Simulation summary

| formula | space group | functional | remark | enthalpy of mixing ΔH_mix from the P-3m1 end members Ti2C and Ta2C [meV/atom] |
|---|---|---|---|---|
| Ta5Ti3C4 | Cm | GAM | doubtful: the cell and its end members may not have kept one structure | 16.66 |